Calculated properties

| formula | symmetry | system | theory | remark | result | experiment |
|---|---|---|---|---|---|---|
| triclinic ordered Sb2Se0.5Te2.5 | P1 | - | PBE+D3(BJ) | doubtful: it relaxed to a cell whose proportions differ from the given one's by over 8% | shear modulus (Hill average) 25.20 GPa; Young's modulus (Hill average) 62.41 GPa; Poisson's ratio (Hill average) 0.238; longitudinal speed of sound in a polycrystal 3.349 km/s; transverse speed of sound in a polycrystal 1.964 km/s; elastic Debye temperature 207.2 K | - |
| LiHgP | F-43m | - | DFT-LDA | doubtful | shear modulus (Hill average) 36.32 GPa; Young's modulus (Hill average) 92.02 GPa; elastic constant C11 104.0 GPa; elastic constant C12 46.68 GPa; elastic constant C44 42.58 GPa; Poisson's ratio (Hill average) 0.267 | - |
| monoclinic EuZnAlP2 | P2_1/m | - | SevenNet-0 (machine-learned potential) | - | shear modulus (Hill average) 26.11 GPa; Young's modulus (Hill average) 69.50 GPa | - |
| tetragonal ordered Ga0.25Sc0.75N | P4/mmm | - | PET-OMat-S (machine-learned potential) | - | shear modulus (Hill average) 135.1 GPa; Young's modulus (Hill average) 327.6 GPa; elastic constant C11 386.3 GPa; elastic constant C12 57.16 GPa; elastic constant C13 122.4 GPa; elastic constant C33 335.2 GPa | - |
| cubic yttrium orthoaluminate | Pm-3m | using the LaAlO3 cell parameters | r2SCAN meta-GGA | - | shear modulus (Hill average) 119.9 GPa; Young's modulus (Hill average) 285.7 GPa; elastic constant C11 285.7 GPa; elastic constant C12 88.55 GPa; elastic constant C44 136.7 GPa | - |
| rocksalt tin telluride | Fm-3m | - | r2SCAN meta-GGA | - | shear modulus (Hill average) 30.59 GPa; Young's modulus (Hill average) 74.54 GPa; elastic constant C11 126.7 GPa; elastic constant C12 2.83 GPa; elastic constant C44 18.26 GPa; Poisson's ratio (Hill average) 0.218 | shear modulus = 19.7 GPa (ultrasonic pulse echo), Young's modulus = 51.2 GPa (ultrasonic pulse echo), C11 = 112.5 GPa (298 K), C12 = 7.5 GPa (298 K), C44 = 11.33 GPa (rock salt, 300 K), Poisson's ratio = 0.3 (ultrasonic pulse echo) |
| marcasite-type ruthenium diphosphide | - | - | PET-MAD-S 1.6+D3(BJ) (machine-learned potential) | - | shear modulus (Hill average) 129.3 GPa; Young's modulus (Hill average) 300.6 GPa; Poisson's ratio (Hill average) 0.163; longitudinal speed of sound in a polycrystal 7.141 km/s; transverse speed of sound in a polycrystal 4.533 km/s; elastic Debye temperature 610.9 K | - |
| Ga5P2AsSb2 | Cm | - | SevenNet-0 (machine-learned potential) | - | shear modulus (Hill average) 21.93 GPa; Young's modulus (Hill average) 57.93 GPa; Poisson's ratio (Hill average) 0.321; Vickers hardness (empirical estimate) 3.311 GPa; longitudinal speed of sound in a polycrystal 4.100 km/s; transverse speed of sound in a polycrystal 2.106 km/s | - |
| simple cubic tin | - | P = 1 GPa | PET-OMAD-S (machine-learned potential) | - | shear modulus (Hill average) 16.62 GPa; Young's modulus (Hill average) 44.90 GPa; elastic constant C11 128.1 GPa; elastic constant C12 11.29 GPa; elastic constant C44 4.51 GPa; Poisson's ratio (Hill average) 0.351 | Sn (I41/amd) at ambient pressure: shear modulus = 19 GPa (single crystal), Young's modulus = 44.3 GPa (298 K, commercially pure); Sn (tetragonal, I41/amd) at ambient pressure: Poisson's ratio = 0.33 (298 K) |
| rhombohedral Mg2PCl | R3m | - | DFT (PBE) | - | shear modulus (Hill average) 11.28 GPa; Young's modulus (Hill average) 29.70 GPa; elastic constant C11 69.27 GPa; elastic constant C12 39.83 GPa; elastic constant C13 12.98 GPa | - |
| tetragonal TiMoRu2 | P4/mmm | - | PET-OMat-S (machine-learned potential) | - | shear modulus (Hill average) 105.9 GPa; Young's modulus (Hill average) 276.3 GPa; elastic constant C11 394.7 GPa; elastic constant C12 134.9 GPa; elastic constant C13 182.9 GPa; elastic constant C33 336.9 GPa | - |
| GeSi3C4 | P3m1 | on the lattice of SnSi3C4 | GFN1-xTB (tight binding) | - | shear modulus (Hill average) 126.0 GPa; Young's modulus (Hill average) 306.3 GPa; elastic constant C11 367.4 GPa; elastic constant C12 107.8 GPa; elastic constant C13 66.87 GPa | - |
| Pb6S5Se | P2/m | - | SevenNet-0 (machine-learned potential) | - | shear modulus (Hill average) 22.21 GPa; Young's modulus (Hill average) 57.77 GPa; Poisson's ratio (Hill average) 0.301; longitudinal speed of sound in a polycrystal 3.238 km/s; transverse speed of sound in a polycrystal 1.729 km/s; elastic Debye temperature 190.2 K | - |
| MoMnB2 | I41md | - | MACE-MPA-0 (machine-learned potential) | - | shear modulus (Hill average) 168.6 GPa; Young's modulus (Hill average) 409.9 GPa; elastic constant C11 421.3 GPa; elastic constant C12 138.9 GPa; elastic constant C13 160.6 GPa; elastic constant C33 400.5 GPa | - |
| orthorhombic CaZn3O4 | Amm2 | - | MACE-MPA-0 (machine-learned potential) | - | shear modulus (Hill average) 23.22 GPa; Young's modulus (Hill average) 64.59 GPa; Poisson's ratio (Hill average) 0.391; longitudinal speed of sound in a polycrystal 5.449 km/s; transverse speed of sound in a polycrystal 2.306 km/s; elastic Debye temperature 320.0 K | - |
| In2BP2As | I-4m2 | - | MACE-MPA-0 (machine-learned potential) | - | shear modulus (Hill average) 16.48 GPa; Young's modulus (Hill average) 45.79 GPa; elastic constant C11 94.95 GPa; elastic constant C12 36.15 GPa; elastic constant C13 68.12 GPa; elastic constant C33 119.4 GPa | - |